DFT results

compound, space group, case, functional, remark, result
Hf2CSn MAX phase, P63/mmc, "neutral Hf-on-Sn antisite, 32-atom cell", r2SCAN meta-GGA, -, D(E) averaged from about 0.4 eV below to about 0.4 eV above EF 0.405 states/eV per atom
Sr2TiTaO6, "P4/mmm, tetragonal", -, DFT (PBEsol), -, D(E) averaged from about 0.4 eV below to about 0.4 eV above EF 0.202 states/eV per atom
TiNbCuAl5, "P4/mmm, tetragonal", "V(Cu)^×, simulation box of 32 atoms", optB88-vdW, -, D(E) averaged from about 0.4 eV below to about 0.4 eV above EF 0.693 states/eV per atom
L12 Fe3Ge, -, "V(Ge)^×, simulation box of 32 atoms", r2SCAN meta-GGA, -, D(E) averaged from about 0.4 eV below to about 0.4 eV above EF 0.523 states/eV per atom; spin polarization near the Fermi level -12.76 %; net spin magnetic moment per cell 60.56 μB; maximum site-projected spin moment 2.691 μB
Ta3VW2N6, Pmm2, -, PBEsol+U, -, D(E) averaged from about 0.4 eV below to about 0.4 eV above EF 0.338 states/eV per atom
NbVGa6, C2/m, -, DFT (PBE), -, D(E) averaged from about 0.4 eV below to about 0.4 eV above EF 0.273 states/eV per atom
MnCoFe4O8, "F-43m, cubic", -, LDA (VWN), -, D(E) averaged from about 0.4 eV below to about 0.4 eV above EF 0.912 states/eV per atom; spin polarization near the Fermi level -80.82 %; maximum site-projected spin moment 3.719 μB
PtPdSi, "F-43m, cubic", -, PW91, -, D(E) averaged from about 0.4 eV below to about 0.4 eV above EF 0.390 states/eV per atom
Mo3ReS8, "Pmm2, orthorhombic", "Cl(S) (site 1 of 4), 6.25% Cl-doped", DFT-LDA, -, D(E) averaged from about 0.4 eV below to about 0.4 eV above EF 0.367 states/eV per atom
Mo2V2Se3Te5, Pm, -, RPBE, -, D(E) averaged from about 0.4 eV below to about 0.4 eV above EF 0.488 states/eV per atom
Ti2RuAl, P4/mmm, "Ga substituting for Al, 25% Ga", TPSS, "doubtful: the average over energy may be far from the value at the Fermi level itself, and can even change the other way", D(E) averaged from about 0.4 eV below to about 0.4 eV above EF 0.802 states/eV per atom
PdTeSe, P3m1, "neutral Pd vacancy, 27-atom cell", DFT-LDA, -, D(E) averaged from about 0.4 eV below to about 0.4 eV above EF 0.440 states/eV per atom
Ag3Cu3Sn2, "Pmm2, orthorhombic", "In(Sn) (site 1 of 2), 25% In-doped", PBE+D3, -, D(E) averaged from about 0.4 eV below to about 0.4 eV above EF 0.275 states/eV per atom
LiPd2Sn, "Fm-3m, cubic", "Au(Pd), 1/16 substitution", DFT (PBE), -, D(E) averaged from about 0.4 eV below to about 0.4 eV above EF 0.399 states/eV per atom
Ba7Ga4As9, "Pmmn, orthorhombic", "V(Ba)^× (7-fold site), simulation box of 40 atoms", AM05, -, D(E) averaged from about 0.4 eV below to about 0.4 eV above EF 0.255 states/eV per atom
Sn4Si4C5Ge3, Pm, "neutral Ge-on-Si antisite (site 2 of 4), 32-atom cell", r2SCAN meta-GGA, -, D(E) averaged from about 0.4 eV below to about 0.4 eV above EF 0.116 states/eV per atom